{"compound": "Si(100)-(2×1), with one H on each dimer atom", "system": "HfCl4 adsorbed, 1.18 nm² cell", "method": "r2SCAN+rVV10", "remark": "not checked against measurements", "molecular E_ads, negative for exothermic adsorption [eV]": -0.46}
{"compound": "gaseous Pt(CO)2(PF3)", "system": "name: dicarbonyl(trifluorophosphine)platinum", "method": "ωB97X-D3(BJ)", "ZPE correction [eV]": 0.710}
{"compound": "CH3C(CH)(CH3)NH2 adsorbed on Rh(111)", "method": "optB88-vdW//rev-vdW-DF2", "remark": "the same calculation in rev-vdW-DF2 missed its lab check", "ΔEf (vs. CH₄(g), NH₃(g), H₂(g)) [eV]": 1.93}
{"compound": "gas-phase DEA channel Ag(OH) + e⁻ → Ag⁻ + OH", "method": "PBE0-D3(BJ)//ωB97X-D3(BJ)", "remark": "not checked against measurements", "thermochemical threshold Eth(0 K) [eV]": 1.07}
{"compound": "adsorbate-free Cu(111)", "system": "surface Cu atom (bonded to 9 Cu, and to Hf of the adsorbate; 0.1 Å below the adsorbate-free surface's top heavy atom; one of 2 alike) beside intact adsorbed HfF4, θ = 1.14 nm⁻²", "method": "r2SCAN ΔSCF on r2SCAN+rVV10 geometries", "remark": "its lab check passed, but had no case like this", "Cu 2p3/2 binding energy (referenced to the Fermi level, calibrated to one measured line) [eV]": 932.79, "ΔBE(Cu 2p3/2) vs. the substrate peak [eV]": -0.01, "Cu 2p3/2 BE shift from the substrate line (initial-state part only) [eV]": -0.04, "final-state contribution to the Cu 2p3/2 core-level shift relative to the substrate peak [eV]": 0.03}
{"compound": "interstitial H in amorphous In-Ga-Zn-O with an In:Ga:Zn atomic ratio of 1:4:1", "system": "realization no. 6 of the 174-atom cell, electron chemical potential at the CBM, atomic reference ½H₂", "method": "HSE", "remark": "a learned potential made the glass; not checked against measurements", "defect formation energy at the lowest-energy site, q = +1 [eV]": -0.69, "E_form at the most stable site (q = -1, hydride only for q = -1) [eV]": 0.06}
{"compound": "I atom transfer from adsorbed SiHI₃ to the Si-terminated TaSi₂(101̄2) surface, leaving SiHI₂*", "method": "RPBE//rev-vdW-DF2", "remark": "not checked against measurements; the surface itself rearranges", "surface reaction energy ΔE, each adsorbate in its own cell [eV]": -1.01}
{"compound": "zinc-blende AlAs", "system": "P atom occupying an As lattice site (P_As), neutral charge state", "method": "r²SCAN", "P–Al distance to the 4 nearest Al neighbors [Å]": 2.39, "P–Al bond-stretching stiffness for each of the 4 Al atoms closest to P [eV/Å²]": 5.7}
{"compound": "α-cristobalite SiO₂(101) hydroxylated with 4.9 single silanols per nm², with F in place of 2.5 OH per nm²", "system": "reaction OH(surface) + 1/2 F2(g) → F(surface) + 1/2 O2(g) + 1/2 H2(g), A = 1.63 nm² per surface cell", "method": "RPBE//r2SCAN+rVV10", "remark": "not checked against measurements", "average reaction energy from zero to this coverage [eV]": -0.75}
{"compound": "C", "space_group": "Fd3̄m", "system": "O interstitial (Oᵢ), charge 0, C2 symmetry, atom: the defect's O, with 2 C as neighbours", "method": "r²SCAN", "Einstein frequency along the stiffest axis (all other atoms fixed) [1/cm]": 1582, "middle principal Einstein frequency of the atom with the rest of the lattice held fixed [1/cm]": 760, "Einstein wavenumber along the softest principal axis (all other atoms fixed) [1/cm]": 307}
{"compound": "Mo(110) with 3.6 I per nm² on its terrace", "system": "etch step *MoI2 + *I → MoI3(g) (the Mo is an adatom, and takes I from the terrace), 1.12 nm² cell", "method": "RPBE//r2SCAN+rVV10", "remark": "not checked against measurements; a higher saddle may lie on the way; another form of the site takes a further ligand with no barrier; the open-shell product is less sure", "overall activation energy with desorption included, taken as the largest climb from any state to a later one [eV]": 4.27}
{"compound": "α-GaN", "system": "N-B pair (Nᵢ–B_Ga), charge state +2, total spin 1/2, point group approx. Cs", "method": "r2SCAN on HSE06 geometries", "summed spin population Σρ(B) [electrons]": -0.01, "summed spin population Σρ(Ga) [electrons]": 0.10, "summed spin population Σρ(N) [electrons]": 0.91}
{"compound": "H atom transfer from adsorbed CH₃CH to the Al-terminated Al₃Ti(110) surface, leaving CH₃C*", "method": "rev-vdW-DF2", "C-H bond length in the transition state (breaking bond) [Å]": 1.64, "abs(ν_imag) at the TS, rigid slab [1/cm]": 740, "total net Bader charge of the adsorbed species in the TS geometry [e]": -2.08, "zero-point vibrational energy correction to the forward reaction barrier [eV]": -0.15}
{"compound": "amorphous In-Ga-Zn oxide (In:Ga:Zn = 10:1:1)", "system": "O atom (neighbours Ga at 1.90 Å (which has 4 O), In at 2.10 Å (5 O), In at 2.22 Å (5 O), In at 2.32 Å (6 O); 2.71 Å from the defect) at an O vacancy holding one H (charge +1; as H on metal; the missing O was bonded to 3 In; nearest metals In at 2.1 Å, In at 2.3 Å, In at 2.4 Å, In at 2.9 Å and Zn at 3.2 Å)", "method": "r²SCAN", "remark": "not checked against measurements; a learned potential made the glass; without the cell's charged background, about 0.2 eV higher per unit of positive charge; with the core hole its sign may differ", "initial-state ΔBE(O 1s) vs. the O mean in the defect-free film [eV]": 0.85, "change in the atom's initial-state O 1s binding energy on introducing the defect [eV]": 0.38}
{"compound": "the gas-phase oxidative addition Ir(MeCp) + HCl → IrH(MeCp)Cl", "method": "collision theory for hard spheres 5 Å across", "remark": "not checked against measurements; no saddle was found, and the real rate may be far lower; needs a change of spin, so may be far slower; may be far slower at low pressure", "upper limit on log10 of the high-pressure limiting rate coefficient in cm³ molecule⁻¹ s⁻¹ for the singlet channel at 100 °C": -9.4, "upper limit on log10 of the high-pressure limiting rate coefficient in cm³ molecule⁻¹ s⁻¹ for the singlet channel at 200 °C": -9.4, "upper limit on log10 of the high-pressure limiting rate coefficient in cm³ molecule⁻¹ s⁻¹ for the singlet channel at 300 °C": -9.3, "upper limit on log10 of the high-pressure limiting rate coefficient in cm³ molecule⁻¹ s⁻¹ for the singlet channel at 400 °C": -9.3}
{"compound": "amorphous SiOCN containing 11 atomic percent hydrogen (modeled as Si₄₀O₄₀N₁₈C₁₀H₁₄)", "system": "one Ne atom, at the minimum-energy site of one simulation cell, centre 2.68 Å from the closest atom of the guest-free glass, closest contact Ne···H = 2.70 Å", "method": "rev-vdW-DF2 on r2SCAN+rVV10 geometries", "remark": "not checked against measurements; the glass is a bond-switching model", "solution energy (relative to the free gas, negative if bound) [eV]": -0.11}